First-principles data

With r2SCAN, we obtain for In2O3 (Ia-3) with Se on 3.12% of the In sites (9.5×10²⁰ cm⁻³) (periodic array of neutral dopants, site beside 6 O, at the undoped r2SCAN lattice, site symmetry 1, no spin-orbit coupling) (remark: the same calculation in HSE06 missed its lab check; another form is close in energy, and other methods may prefer it) a Fermi level above the valence band edge of 2.880 eV, a rise of the absorption edge of 1.246 eV, an optical effective mass of the electrons of 0.413 m_e and a unscreened plasma energy of 1.79 eV.
Calculations on Zn2SnO4 (P4122) with 3.12% of the Zn atoms replaced by Ge (7.7×10²⁰ cm⁻³) (charge-neutral periodic doping, site bonded to 6 oxygen atoms, cell fixed to the undoped r2SCAN lattice, dopant site symmetry 2, no spin-orbit interaction) with TASK on r²SCAN geometries (remark: the same calculation in HSE06 missed its lab check; another form is close in energy, and other methods may prefer it; the Fermi level is uncertain) yield a Fermi level above the valence band edge of 4.009 eV and a rise of the absorption edge of 1.113 eV.
With LAK on r²SCAN geometries, we obtain for B-doped InGaZnO4 (R3m, 11.1% of Zn sites substituted, 1.4×10²¹ cm⁻³) (crystalline, Ga and Zn in distinct layers, ordered neutral dopants, lattice constants fixed at pristine r2SCAN values, dopant site symmetry m, SOC neglected) (remark: the same calculation in HSE06 missed its lab check; another form is close in energy, and other methods may prefer it) a Fermi level above the valence band edge of 3.287 eV, a rise of the absorption edge of 1.320 eV, an optical effective mass of the electrons of 0.475 m_e and a unscreened plasma energy of 1.99 eV.
With LAK on r²SCAN geometries, we obtain for heavily doped ZnTe (F-43m) with 1.56% substitution of Zn by Al ([Al] = 2.8×10²⁰ cm⁻³) (regular array of uncharged dopant atoms, r2SCAN+rVV10-optimized cell of the undoped host, spin-orbit effects omitted) (remark: the same calculation in HSE06 missed its lab check; the sampled k-points may miss some valleys) a Fermi level above the valence band edge of 2.511 eV, a rise of the absorption edge of 0.416 eV, an optical effective mass of the electrons of 0.235 m_e and a unscreened plasma energy of 1.28 eV.
With HSE06 on r²SCAN geometries, we obtain for GaP (F-43m) with Sn on 6.25% of the Ga sites (1.5×10²¹ cm⁻³) (periodic array of neutral dopants, at the undoped r2SCAN lattice, no spin-orbit coupling) (remark: this method missed its lab check; the sampled k-points may miss some valleys) a Fermi level above the valence band edge of 2.480 eV, an optical effective mass of the electrons of 0.411 m_e and a unscreened plasma energy of 2.27 eV.
With TASK on r²SCAN geometries, we obtain for Ia-3 In2O3 with 4.8×10²⁰ Ti atoms/cm³ occupying 1.56% of the In positions (charge-neutral periodic doping, site bonded to 6 oxygen atoms, cell fixed to the undoped r2SCAN lattice, dopant site symmetry 2, no spin-orbit interaction) (remark: the same calculation in HSE06 missed its lab check; another form is close in energy, and other methods may prefer it) a Fermi level above the valence band edge of 3.419 eV, a rise of the absorption edge of 0.763 eV, an optical effective mass of the electrons of 0.361 m_e and a unscreened plasma energy of 1.35 eV.
Calculations on La-doped InGaZnO4 (R3m, 11.1% of Zn sites substituted, 1.4×10²¹ cm⁻³) (gallium and zinc occupying different crystal layers, neutral dopant superlattice, r2SCAN cell parameters of the undoped host, SOC excluded) with r2SCAN (remark: the same calculation in HSE06 missed its lab check) yield a Fermi level above the valence band edge of 3.264 eV, a rise of the absorption edge of 1.527 eV, an optical effective mass of the electrons of 0.472 m_e and a unscreened plasma energy of 2.00 eV.
Calculations on Re-doped InGaZnO4 (R3m, 11.1% of In sites substituted, 1.4×10²¹ cm⁻³) (gallium and zinc occupying different crystal layers, neutral dopant superlattice, r2SCAN cell parameters of the undoped host, SOC excluded) with TASK on r²SCAN geometries (remark: the same calculation in HSE06 missed its lab check) yield a Fermi level above the valence band edge of 3.846 eV, a rise of the absorption edge of 1.191 eV, an optical effective mass of the electrons of 0.532 m_e and a unscreened plasma energy of 1.88 eV.
Calculations on InAlP2 in the P-4m2 structure with 12.5% Si occupancy of the Al sublattice (1.4×10²¹ cm⁻³) (chemically ordered alloy, periodic neutral impurities, r2SCAN lattice of the undoped host, spin-orbit coupling neglected) with r2SCAN (remark: the same calculation in HSE06 missed its lab check; the Fermi level is uncertain; the sampled k-points may miss some valleys) yield a Fermi level above the valence band edge of 2.192 eV.
Calculations on 3C-SiC (F-43m) containing 1.5×10²¹ cm⁻³ of substitutional Se_C (3.12% of the C sublattice) (periodic dopants in the neutral charge state, lattice vectors of the r2SCAN-relaxed undoped host, spin-orbit effects omitted) with TASK on r²SCAN geometries (remark: the same calculation in HSE06 missed its lab check; the Fermi level is uncertain) yield a Fermi level above the valence band edge of 2.594 eV.
With LAK on r²SCAN geometries, we obtain for Sc-doped InGaZnO4 (R3m, 11.1% of Zn sites substituted, 1.4×10²¹ cm⁻³) (gallium and zinc occupying different crystal layers, neutral dopant superlattice, r2SCAN cell parameters of the undoped host, SOC excluded) (remark: the same calculation in HSE06 missed its lab check) a Fermi level above the valence band edge of 3.450 eV, a rise of the absorption edge of 1.483 eV, an optical effective mass of the electrons of 0.472 m_e and a unscreened plasma energy of 2.00 eV.
With TASK on r²SCAN geometries, we obtain for wurtzite-phase CdSe (P6_3mc) with an Ga concentration of 4.9×10²⁰ cm⁻³ (2.78% of the Cd sites) (regular array of uncharged dopant atoms, r2SCAN+rVV10-optimized cell of the undoped host, spin-orbit effects omitted) (remark: the same calculation in HSE06 missed its lab check) a Fermi level above the valence band edge of 2.841 eV and a rise of the absorption edge of 0.885 eV.
With TASK on r²SCAN geometries, we obtain for MgZnO2 (Pmc21) with 6.25% of the O sites occupied by Cl (2.6×10²¹ cm⁻³) (ordered alloy, periodic array of neutral dopants, site beside 2 Mg and 2 Zn, at the undoped r2SCAN lattice, site symmetry m, no spin-orbit coupling) (remark: the same calculation in HSE06 missed its lab check; another form is close in energy, and other methods may prefer it) a Fermi level above the valence band edge of 5.270 eV, a rise of the absorption edge of 1.519 eV, an optical effective mass of the electrons of 0.599 m_e and a unscreened plasma energy of 2.47 eV.
Calculations on Si-doped InAlP2 (P-4m2, 6.25% of Al sites substituted, 6.8×10²⁰ cm⁻³) (chemically ordered alloy, periodic neutral impurities, r2SCAN lattice of the undoped host, spin-orbit coupling neglected) with TASK on r²SCAN geometries (remark: the same calculation in HSE06 missed its lab check; the sampled k-points may miss some valleys) yield a Fermi level above the valence band edge of 2.630 eV, an optical effective mass of the electrons of 0.529 m_e and a unscreened plasma energy of 1.33 eV.
Calculations on Si3Ge (P-4m2 phase) in which phosphorus substitutes for 1.04% of the silicon (3.8×10²⁰ P atoms per cubic centimeter) (ordered alloy, neutral-dopant supercell, site adjacent to 4 Si atoms, cell held at the pristine r2SCAN lattice, -42m point symmetry at the site, spin-orbit coupling omitted) with r2SCAN (remark: the same calculation in HSE06 missed its lab check; another form is close in energy, and other methods may prefer it; the sampled k-points may miss some valleys) yield a Fermi level above the valence band edge of 0.852 eV, an optical effective mass of the electrons of 0.431 m_e and a unscreened plasma energy of 1.10 eV.